{"formula": "elementary step Co(CH2CHCH2)(CO)3* → Co(CO)3* + CH2CHCH2* over the Si termination of CoSi2(111) in the presence of preadsorbed hydrogen (8.1 atoms/nm²)", "case": "1.49 nm² cell", "xc": "harmonic transition-state theory on optB88-vdW//rev-vdW-DF2", "remark": "the same calculation in rev-vdW-DF2 missed its lab check on clean surfaces' barriers; the layer has a lower arrangement that the search missed; a lower path may have been missed; any barrier to entering the layer is left out; may be too fast, as any rise to the separated fragments isn't counted", "log10 of the reactive sticking probability at 300 °C, assuming no blocking by the layer": 0.0}
{"formula": "reaction Al(C2H5)3* → Al(C2H5)2* + C2H5* on Al/Sc-terminated Al3Sc(111) precovered with 2.5 (MeCp) per nm²", "case": "2.03 nm² cell", "xc": "harmonic transition-state theory on r²SCAN+rVV10//rev-vdW-DF2", "remark": "the same calculation in rev-vdW-DF2 missed its lab check on clean surfaces' barriers; the layer rearranges into a higher form than its reference, and a lower one may exist; may include a further rebuilding of the surface; any barrier to entering the layer is left out; may be too fast, as any rise to the separated fragments isn't counted", "log10 of the reactive sticking probability at 300 °C, assuming no blocking by the layer": -9.2}
{"formula": "the reaction Ru(cymene)(chd)* → Ru(cyclo[C(CH(CH2)(CH3))CHCHC(CH3)CHCH])(chd)* + H* on Ru(10-15) precovered with 5.9 CO per nm²", "case": "1.69 nm² cell, chd: 1,3-cyclohexadiene, cymene: p-cymene", "xc": "harmonic transition-state theory on optB88-vdW//rev-vdW-DF2", "remark": "the same calculation in rev-vdW-DF2 missed its lab check on clean surfaces' barriers; any barrier to entering the layer is left out; may be too fast, as any rise to the separated fragments isn't counted", "log10 of the reactive sticking probability at 300 °C, assuming no blocking by the layer": 0.0}
{"formula": "reaction Ru(C6H6)(chd)* → Ru(cyclo[CCHCHCHCHCH])(chd)* + H* on Al-terminated RuAl(100) precovered with 22.3 Ru per nm²", "case": "1.61 nm² cell, chd: 1,3-cyclohexadiene", "xc": "harmonic transition-state theory on optB88-vdW//rev-vdW-DF2", "remark": "the same calculation in rev-vdW-DF2 missed its lab check on clean surfaces' barriers; the barrier may be far too high, as the path may not begin at the reactant's lowest pose; the program warned about an electronic state; the search may have missed a lower arrangement of the layer; a lower path, on which other bonds change too, may exist; the barrier may be too low, as DFT didn't follow the whole path; may be too fast, as any rise to the separated fragments isn't counted", "reactive sticking coefficient at 300 °C (log10)": 0.0}
{"formula": "reaction Ni(tmeda)Cl2* → Ni(tmeda)Cl* + Cl* on Ni/Si-terminated NiSi(111) precovered with 5.2 Cl per nm²", "case": "1.54 nm² cell, tmeda: tetramethylethylenediamine", "xc": "harmonic transition-state theory on RPBE//rev-vdW-DF2", "remark": "the layer rearranges into a higher form than its reference, and a lower one may exist; the search may have missed a lower arrangement of the layer; any barrier to entering the layer is left out; may be too fast, as any rise to the separated fragments isn't counted; may be bound too weakly, as this method favours another spin", "log10 of the reactive sticking probability at 300 °C, assuming no blocking by the layer": -15.1}
{"formula": "reaction Ir(CH2CHCHCH2)(Cp)* → Ir(cyclo[CCHCHCHCH])(CH2CHCHCH2)* + H* on Ir(111) precovered with 5.6 CO per nm²", "case": "1.61 nm² cell", "xc": "harmonic transition-state theory on r²SCAN+rVV10//rev-vdW-DF2", "remark": "the same calculation in rev-vdW-DF2 missed its lab check on clean surfaces' barriers; the barrier may be too low, as DFT didn't follow the whole path; any barrier to entering the layer is left out; may be too fast, as any rise to the separated fragments isn't counted", "log10 of the reactive sticking probability at 300 °C, assuming no blocking by the layer": 0.0}
{"formula": "bond scission in (CH3)2NNH2* to give N(CH3)2* and NH2* on Rh(111) with a pre-existing PF3 adlayer of density 3.0 nm⁻²", "case": "1.01 nm² cell", "xc": "harmonic transition-state theory on rev-vdW-DF2", "remark": "this method missed its lab check on clean surfaces' barriers; the layer rearranges into a higher form than its reference, and a lower one may exist; any barrier to entering the layer is left out; may be too fast, as any rise to the separated fragments isn't counted", "log10 of the reactive sticking probability at 300 °C, assuming no blocking by the layer": 0.0}
{"formula": "MoOF4(ads) → MoOF3(ads) + F(ads) on Mo(110) at an Al precoverage of 14.3 nm⁻²", "case": "1.12 nm² cell", "xc": "harmonic transition-state theory on optB88-vdW//rev-vdW-DF2", "remark": "the same calculation in rev-vdW-DF2 missed its lab check on clean surfaces' barriers; may be too fast, as any rise to the separated fragments isn't counted", "reactive sticking coefficient at 300 °C (log10)": 0.0}